DFT (r2SCAN) gives InB₃Sb₂As₂ (Amm2) an electronic DOS in a window of about ±0.2 eV centered on the Fermi energy of 0.167 states/eV per atom. DFT (r2SCAN) gives ScHfRhZn (P4mm) an unscreened plasma energy averaged over polarisation directions of 4.350 eV, an ab-plane unscreened plasma frequency of 4.649 eV, a c-axis Drude plasma frequency of 3.680 eV, a directionally averaged resistivity–mean free path product of 11.97 10⁻¹⁶ Ω m², an ab-plane ρ × λ of 10.52 10⁻¹⁶ Ω m² and a product of resistivity and electron mean free path along the c direction of 16.48 10⁻¹⁶ Ω m².